Computed values

Calculations on a free-standing (112) film of 8 cation layers cut from tetragonal (P42/nmc) ZrO2 (indexed on a 3.6 × 3.6 × 5.2 Å cell, with 3 HF taken up on each face per 37 Å² cell) with r2SCAN on r2SCAN+rVV10 geometries (remark: not checked against measurements; it may have no barrier to the lower form; sensitive to the arrangement of H; only metastable) yield an absolute electrostatic potential energy difference between the vacuum regions on either side of the slab of 0.01 eV.